DFT results

formula  space group  functional  remark  result
sodalite-type strontium sulfoaluminate  I-43m, no. 217  r²SCAN  has imaginary modes  electronic permittivity 2.52; refractive index 1.59; birefringence 0.000; reflectance below the gap 0.052; electronic polarisability 32.7 Å³ per formula unit; highest polar longitudinal frequency 1143 cm-1
Zn3In2S6  P3m1, no. 156  r2SCAN and r2SCAN+rVV10  -  electronic permittivity 7.30; ionic permittivity 5.21; refractive index 2.70; birefringence 0.114; reflectance below the gap 0.211; electronic polarisability 37.9 Å³ per formula unit
Sr3BiN  P6_3/mmc, no. 194  r2SCAN and r2SCAN+rVV10  -  electronic permittivity 9.14; ionic permittivity 13.6; refractive index 3.02; birefringence 0.203; reflectance below the gap 0.253; electronic polarisability 25.4 Å³ per formula unit
SrMg5Sb4  P-3m1  r2SCAN and r2SCAN+rVV10  -  electronic permittivity 9.72; ionic permittivity 10.1; refractive index 3.12; birefringence 0.075; reflectance below the gap 0.265; electronic polarisability 49.6 Å³ per formula unit
tetragonal cesium hydrogen difluoride  -  r²SCAN  -  electronic permittivity 2.06; ionic permittivity 4.98; refractive index 1.44; birefringence 0.002; reflectance below the gap 0.032; electronic polarisability 4.56 Å³ per formula unit
BaTiN2  P4/nmm, no. 129  r²SCAN  -  electronic permittivity 7.63; ionic permittivity 23.5; refractive index 2.76; birefringence 0.257; reflectance below the gap 0.219; electronic polarisability 10.5 Å³ per formula unit
YBiO4  I4_1/a, no. 88  HSE06  -  electronic permittivity 4.87; refractive index 2.21; birefringence 0.072; reflectance below the gap 0.142; electronic polarisability 10.6 Å³ per formula unit
SrGeO4H2  I-42d, no. 122  HSE06  -  electronic permittivity 2.84; refractive index 1.69; birefringence 0.040; reflectance below the gap 0.065; electronic polarisability 8.19 Å³ per formula unit
Sr2BiAuO6  C2/m, no. 12  r²SCAN  -  electronic permittivity 4.95; ionic permittivity 10.3; refractive index 2.23; birefringence 0.280; reflectance below the gap 0.144; electronic polarisability 20.5 Å³ per formula unit
NaAsS2  P2_1/c, no. 14  HSE06  -  electronic permittivity 4.99; refractive index 2.23; birefringence 0.372; reflectance below the gap 0.146; electronic polarisability 12.9 Å³ per formula unit
Ca4Al2Si2O11  C2, no. 5  r²SCAN  -  electronic permittivity 3.21; ionic permittivity 12.4; refractive index 1.79; birefringence 0.023; reflectance below the gap 0.081; electronic polarisability 20.7 Å³ per formula unit
Np(P2S6)2  I4_1/a, no. 88  r2SCAN and PBEsol+U  -  electronic permittivity 5.84; ionic permittivity 3.21; refractive index 2.42; birefringence 0.482; reflectance below the gap 0.172; electronic polarisability 63.0 Å³ per formula unit
Rb2CuTaS4  Fddd  HSE06  -  electronic permittivity 3.86; refractive index 1.97; birefringence 0.306; reflectance below the gap 0.106; electronic polarisability 25.6 Å³ per formula unit
Ba4InSbO8  Cmmm, no. 65  r²SCAN  -  electronic permittivity 3.97; ionic permittivity 14.9; refractive index 1.99; birefringence 0.034; reflectance below the gap 0.110; electronic polarisability 27.6 Å³ per formula unit
YBi(AsO4)2  I-4m2, no. 119  HSE06  -  electronic permittivity 3.70; refractive index 1.92; birefringence 0.114; reflectance below the gap 0.100; electronic polarisability 18.5 Å³ per formula unit
SrCa5O6  C2/m, no. 12  HSE06  -  electronic permittivity 3.35; refractive index 1.83; birefringence 0.001; reflectance below the gap 0.086; electronic polarisability 18.1 Å³ per formula unit